{"formula": "tetragonal As22Ba13Si6Sn8", "sg": "I-42m, No. 121", "case": "oxygen substituting for arsenic, 8g site at (0.19, 0, 0.5)", "xc": "r2SCAN+rVV10 with HSE06 band edges", "remark": "further charges may be stable", "(+/−) transition level above the valence band [eV]": 1.08, "(+/−) transition level below the conduction band [eV]": 0.10}